With r²SCAN, we obtain for tetragonal ScCoBC (P4/nmm) a formation enthalpy of -0.5 eV atom⁻¹.
Calculations on cubic LaMgZn2 (Fm-3m) with r²SCAN yield a formation enthalpy of -0.3 eV atom⁻¹.
Calculations on Cs2CrSnBr6 (P4/mmm) with r2SCAN+rVV10 yield a formation enthalpy of -1.4 eV atom⁻¹.
With r²SCAN, we obtain for K2Dy4Cu4S9 (C2/m) a formation enthalpy of -1.7 eV atom⁻¹.
With r2SCAN+rVV10, we obtain for L21 Fe2TiSn a formation enthalpy of -0.1 eV atom⁻¹.
With r²SCAN, we obtain for hexagonal La3MgAlSe7 (P6_3) a formation enthalpy of -2.0 eV atom⁻¹.
Calculations on geikielite (MgTiO3) (R-3) (no spin) with r2SCAN+rVV10 yield a formation enthalpy of -3.3 eV atom⁻¹. Experimentally, MgTiO3 (R-3) has a formation enthalpy of -1573.6 kJ/mol.
With r2SCAN+rVV10, we obtain for tetragonal Ba4LaSbTe4 (I4/mmm) a formation enthalpy of -1.9 eV atom⁻¹.
With r²SCAN, we obtain for orthorhombic LaSbS (Imm2) a formation enthalpy of -1.8 eV atom⁻¹.
Calculations on Na2ZrS3 (C2/m) with r²SCAN yield a formation enthalpy of -1.7 eV atom⁻¹.
Calculations on rhombohedral PdAu3Hg2Tl (R-3m) with GGA-PBE yield a formation enthalpy of 0.0 eV atom⁻¹.
With HSE06+D3, we obtain for tetragonal Cs2PbI2Br2 (I4/mmm) a formation enthalpy of -1.4 eV atom⁻¹.
Calculations on rhombohedral LiCuH2 (R-3m) with r²SCAN yield a formation enthalpy of -0.1 eV atom⁻¹.
With r²SCAN, we obtain for CeCo2B2C (I4/mmm) a formation enthalpy of -0.4 eV atom⁻¹.
With r2SCAN+rVV10, we obtain for monoclinic In2ZrS4Br2 (C2/m) a formation enthalpy of -1.1 eV atom⁻¹.
With r2SCAN+rVV10, we obtain for β-mercury sulfide (F-43m) a formation enthalpy of -0.2 eV atom⁻¹. When it is measured, the formation enthalpy is -53.6 kJ/mol (metacinnabar, 298 K).
With GGA-PBEsol, we obtain for Li15Mg6Cu15Sb4 (P-3m1) a formation enthalpy of -0.3 eV atom⁻¹.
With r2SCAN+rVV10, we obtain for NiAs-type barium oxide (P6_3/mmc) a formation enthalpy of -2.8 eV atom⁻¹. Experiment gives BaO (rock-salt, Fm-3m) a formation enthalpy of -556.6 kJ/mol (298 K).
Calculations on rhombohedral molybdenum difluoride dioxide (R3) with r²SCAN yield a formation enthalpy of -2.4 eV atom⁻¹. When MoO2F2 (phase not stated) is measured, the formation enthalpy is -1200 kJ/mol, or -2.487 eV/atom (298 K).
Calculations on orthorhombic Hg3AsF6 (Immm) with rev-vdW-DF2 yield a formation enthalpy of -1.6 eV atom⁻¹.
Calculations on tetragonal Rb4Au2O (I4/mmm) with r²SCAN yield a formation enthalpy of -0.6 eV atom⁻¹.
Calculations on orthorhombic germanium dichloride (Pnnm) with rev-vdW-DF2 yield a formation enthalpy of -0.9 eV atom⁻¹.
Calculations on ThPtSi (P63/mmc) with r²SCAN yield a formation enthalpy of -1.2 eV atom⁻¹.
Calculations on orthorhombic Cs2TiOF4 (Pna2_1) with r2SCAN+rVV10 yield a formation enthalpy of -3.4 eV atom⁻¹.